CaPtF6 (R-3) / r²SCAN / mass per unit volume 4.95 g/cm³ / energy above the lowest-energy combination of other phases -96 meV per atom / cohesive energy (E_coh) 4.22 eV per atom [experimental value: density 4.86 g/cm³ (LiSbF6 type, powder)]
Sc7Zr2Cl11 (Amm2) / r²SCAN / mass per unit volume 2.70 g/cm³ / energy above the lowest-energy combination of other phases 116 meV per atom / cohesive energy (E_coh) 4.43 eV per atom / Fermi-level density of states 0.32 per eV per atom